We ran HSE06 hybrid DFT on Ga1 K1 Te2 [I4̄2d] and found that its formation energy is -0.79 eV per atom.
We ran r2SCAN meta-GGA on Ce1 Pb1 Zr2 [Cmcm] and found that its formation energy is -0.39 eV per atom.